Calculated properties

F6HgMgRb2 (Fm-3m) by r²SCAN+SOC -> r2SCAN gap with the coupling 3.67 eV
B10RhY2 (Pbam) by r²SCAN -> absorption of a small sphere in water (400 to 700 nm) 13 μm²/μm³, absorption of a small sphere in water (700 to 1350 nm) 7.5 μm²/μm³